First-principles data

crystal & system & functional & remark & result \\
\hline
amorphous Al2O3 with 7.2 OH per nm² & Cl atom (bonded to Si) of intact adsorbed Si(nPr)Cl3, coverage 0.90 per nm² & PBEsol ΔSCF on r²SCAN+rVV10 geometries & its lab check passed, but had no case like this; one small patch, and a learned potential made the glass; the surface is metastable, as it has a lower form; at best metastable, as a reacted form is lower; a bond of the surface opens & core-level Cl 2p3/2 binding energy (from the vacuum level of the adsorbate-free surface, calibrated to one measured line) 204.81 eV \\
hydroxylated rutile SnO2(110), with 4.7 terminal OH and 4.7 bridging OH per nm², after adsorbing 6.2 HF per nm² & reaction HF(g) → HF(surface, split or whole), 1.29 nm² surface cell & rev-vdW-DF2//r²SCAN+rVV10 & not checked against measurements; sensitive to the slab's thickness & mean reaction energy (from zero up to this coverage) -0.90 eV; mean reaction energy (from 4.7 per nm² up to this coverage) -0.69 eV \\
clean Si$_{0.75}$Ge$_{0.25}$(001)-(2×1) surface & reaction SiH2Cl2(g) → SiHCl2* + H* (dissociative adsorption) at the two atoms of one dimer (bare Si and bare Si), 2.41 nm² surface cell & transition-state theory on RPBE//r²SCAN+rVV10 & r2SCAN+rVV10 missed its lab check on barriers; one random arrangement of the alloy & log10 of the rate of crossing the barrier in s⁻¹ (from the gas at 1 Torr, per free site, 400 °C) -2.1; log10 of the rate of crossing the barrier in s⁻¹ (from the gas at 1 Torr, per free site, 600 °C) -1.3; log10 of the rate of crossing the barrier in s⁻¹ (from the gas at 1 Torr, per free site, 800 °C) -0.7; log10 of the rate of crossing the barrier in s⁻¹ (from the gas at 1 Torr, per free site, 1000 °C) -0.3 \\
amorphous In-Ga oxide (In:Ga = 1:2) & O atom (neighbours Ga at 1.91 Å (which has 5 O), Ga at 1.93 Å (4 O), In at 2.21 Å (6 O), In at 2.35 Å (5 O); 2.06 Å from the defect) at an O vacancy (charge +2; the missing O was bonded to 1 In and 2 Ga; nearest metals In at 1.9 Å, Ga at 2.0 Å, Ga at 2.1 Å, In at 3.3 Å and In at 3.4 Å) & LAK on r²SCAN geometries & such values missed their lab check; a learned potential made the glass; includes a lasting rearrangement of the glass & quadrupole coupling C_Q of ¹⁷O -2.98 MHz; field-gradient asymmetry η 0.73 \\